orthorhombic CuZn₃Sn₂ (Pmm2), +0.5% (100) biaxial strain by GGA-PBEsol → calculated band gap 0.00 eV
tetragonal AlTaO₄ (aluminium tantalate) (P4̄m2), external pressure of 12 GPa by r²SCANh → calculated band gap 4.39 eV
rhombohedral RbScPBr (R3m) by GGA-PBE → calculated band gap 2.10 eV
Ca2ZnO3 (Immm), +1.2% biaxial strain in the (001) plane by HSE06@PBE → calculated band gap 4.08 eV
monoclinic ordered Hf₀.₂₅Ti₀.₇₅Si₀.₇₅Ge₀.₂₅ (Pm) by WC → calculated band gap 0.00 eV
Bi₂S₃ (bismuth(III) sulfide), 2D sheet by r²SCAN → calculated band gap 1.41 eV
monoclinic Cd₂P₂O₇ (cadmium pyrophosphate) (C2/m) by GGA-PBE → calculated band gap 2.90 eV
monoclinic Ga₆P₄SbAs (Pm), -2.4% (001) biaxial strain by HSE06@PBE → calculated band gap 1.04 eV
ScSbSe2Te (R3m) by PBE0 → calculated band gap 1.26 eV
Mg2C (Fm-3m) by HSE → calculated band gap 1.43 eV
trigonal CsTlI₂ (P3̄m1) by GW (G0W0 from PBE) → calculated band gap 4.37 eV
monoclinic ordered Hf₀.₅Zr₀.₅Cl₄ (P2) by HSE → calculated band gap 4.84 eV